DFT results

- (101) face of alpha-cristobalite SiO₂ carrying 4.9 hydroxyls per square nanometre as single silanols, O atom (in CH5O3Si; bonded to H and O; accepting an H bond from O, donating an H bond to O) of the adsorbed product of the step O-SiH2Me* + O3 → O-SiHMe(OOOH)* (earlier: SiH3Me binds at O-H and loses H as H2), coverage 0.61 per nm²: r2SCAN ΔSCF on r2SCAN+rVV10 geometries (remark: not checked against measurements; the product may have lower forms) O 1s initial-state shift vs O bound to O in gaseous O₃ -1.04 eV